Within r²SCAN ΔSCF on r²SCAN+rVV10 geometries, a C atom (bonded to O and 2 C, and to Co of the surface) of intact adsorbed acetone on Co(0001) (clean surface) (θ = 1.19 nm⁻²) is found to have a binding energy of the C 1s photoemission line (zero at the Fermi level, calibrated using one measured line) of 284.95 eV.
A C atom (in C4H10Al; bonded to 2 H, C and Al; one of 2 alike) of the adsorbed product of the step AlEt3 → AlEt2* + Et* on bare, unpassivated (100) TiN (θ = 0.86 nm⁻²) was studied in RPBE ΔSCF on r²SCAN+rVV10 geometries (remark: its lab check passed, but had no case like this; the product may have lower forms), where its binding energy of the C 1s photoemission line (zero at the Fermi level, calibrated using one measured line) equals 284.35 eV.